DFT results

With DFT-r2SCAN, we obtain for Si_ad on Si-terminated C11b MoSi2(112) (top atoms rearranged into the most stable geometry found in the bulk-terminated surface cell) (remark: not checked against measurements; may depend on the cell's size; this form of the face wouldn't be stable in equilibrium; may not be converged with the cell's size) a 300 °C effective formation energy referred to the bulk crystal at stoichiometry of 0.08 eV.